Calculated properties

Q: What does r²SCAN+rVV10 give for one Ar atom in a-HfAl2O5 (at one cell's bottleneck, in a ring of 4 Al, 1 Hf and 5 O atoms, centred 1.84 Å from the nearest atom of the undisturbed glass, closest contact Ar to O 2.38 Å, at the transition state) (remark: a learned potential made the glass)?
A: The Bader charge of Ar is -0.06 e, the largest displacement of an atom of the glass is 0.62 Å and the strain energy of the glass is 1.70 eV.

Q: What does r²SCAN with semicore states give for an O atom (bonded to 2 In and 2 Zn at 2.01 to 2.27 Å) in amorphous InZnO_x (In/Zn = 5/1) (melt-quench model no. 5, without defects) (remark: such values missed their lab check; a learned potential made the glass)?
A: The quadrupole coupling C_Q of ¹⁷O is 3.68 MHz.